compound	space group	method	remark	energy of formation [eV/atom]	experimental value
AuCa4	Pm-3m	MACE-MPA-0 (machine-learned potential)	-	-0.32	-
BaHOBr	P63mc	optB88-vdW	-	-2.31	-
Ba2CN2Cl2	C2/m	N12	-	-1.57	-
Ir3Si	I4/mcm	LDA	doubtful: it includes the strain energy of another functional's geometry	-0.41	formation enthalpy -36.7 kcal/mol (298 K)
stannite-type CoCu2GeSe4	-	HSE06	doubtful: it includes the strain energy of another functional's geometry	-0.42	-
NiAl2Cu3O6	C2/m	PBEsol	doubtful: it relaxed to a cell whose proportions differ from the given one's by over 8%	-1.65	-
CsH2PO3S	Cm	MS0	-	-1.62	-
VNbTiN3	Cm	r2SCAN	-	-1.38	-
MgAl2Se4	P-42m	PBEsol	-	-0.93	-
GaLiNiSr	R3m	r2SCAN	-	-0.27	-
HfCu2	P6/mmm	RPA@r²SCAN	-	-0.11	-
TaSi	I41md	RPA@r²SCAN	-	-0.11	-
NaAsS2	R-3m	vdW-DF-cx	-	-0.69	-
SbSF	Pnma	SCAN+rVV10	-	-1.24	-
CuScSTe	C2/m	HSE06	-	-1.24	-
thallium(I) orthovanadate	Imm2	LDA	-	-1.68	-
AgIr2Ru3	P3m1	WC	doubtful: it includes the strain energy of another functional's geometry	0.14	-
Mn2EuSb2	P-3m1	r2SCAN	not the ground state; doubtful	-0.61	-
YSrNO	P4/mmm	RPA@r²SCAN	-	-2.32	-
RuNbTa	Fmmm	r2SCAN	-	-0.11	-
HfPtSi	F-43m	WC	doubtful: it includes the strain energy of another functional's geometry	-1.04	-
ThCaRbCsSe4	P2/m	PBEsol	-	-1.67	-
aluminum diboride	P6/mmm	RPA@r²SCAN	-	-0.05	formation enthalpy -67 kJ/mol, or -0.231 eV/atom (hexagonal)
SnC3Si6	Cm	PET-OMAD-S (machine-learned potential)	-	0.29	-